Computed values

Task: estimate the HSE06 result for Al₂GaInN₃As (Cm, #8).
Answer: calculated energy gap 1.3 eV

Q: What does PET-OMAD-S (machine-learned potential) give for Mg₅SrP₄ (P-3m1, #164)?
A: The bulk modulus is 58 GPa.

Q: What does PET-OMat-S (machine-learned potential) give for Mo₂HfSi₆ (C222, #21)?
A: The ΔHf is -0.4 eV per atom.

Task: estimate the PET-MAD-S 1.6 (machine-learned potential) result for Ge₃Si₇ (Imm2, #44).
Answer: θD from elastic constants 472.3 K

Q: What does HSE06 give for HgLiAgSiTe₄ (I-4, #82)?
A: The volume is 31 Å³ per atom.

Q: What does r2SCAN give for K2HfCl2I4 (C2/m) (+1.2% uniaxial strain along [001])?
A: The volume is 38 Å³ per atom.

Task: estimate the r2SCAN result for Sn₂Ti₂O₇ (C2/m, #12).
Answer: volume 14 Å³ per atom

Q: What does GW (G₀W₀@r2SCAN) give for Mg₄Te₃Se (P6₃mc, #186)?
A: The calculated energy gap is 3.8 eV.

Q: What does TM give for AgPtLa₂ (P4/mmm, #123)?
A: The volume is 25 Å³ per atom.

Q: What does HLE17 give for K2Au2Se3S (Amm2) (on the lattice of Rb2Au2Se3S)?
A: The calculated smallest direct gap is 1.368 eV.

Q: What does HSE06 give for GaW₆Ti (Amm2, #38) (remark: doubtful: it includes the strain energy of another functional's geometry)?
A: The ΔHf is 0.0 eV per atom.

Task: estimate the HSE06+D3(BJ) result for Pt₃TeSSe₄ (Cm, #8).
Answer: near-Fermi-level density of states (DOS, window half-width ≈ 0.4 eV) 0.147 states/eV per atom